crystal	system	method	remark	onset of the O K-edge absorption (where the cross-section reaches 0.25 Mb) [eV]	centroid of the O K-edge absorption (over 528 to 548 eV) [eV]	peak energy of the O K-edge absorption (1st of 3 peaks) [eV]	peak energy of the O K-edge absorption (2nd of 3 peaks) [eV]	peak energy of the O K-edge absorption (3rd of 3 peaks) [eV]
a-InGaZnO4 at a low density of 5.53 g/cm³	O atom (neighbours Ga at 1.84 Å (which has 3 O), Zn at 1.95 Å (4 O), In at 2.16 Å (6 O); 3.06 Å from the defect) at an O vacancy (charge 0; the missing O was bonded to 1 In, 2 Ga and 1 Zn; nearest metals Ga at 1.7 Å, Zn at 1.8 Å, In at 2.4 Å, Ga at 2.5 Å and Ga at 3.4 Å), 1 eV smearing, energy calibration from the experimental ZnO peak position	r²SCAN with half a core hole	such values missed their lab check; a learned potential made the glass	530.96	539.03	532.7	537.2	541.6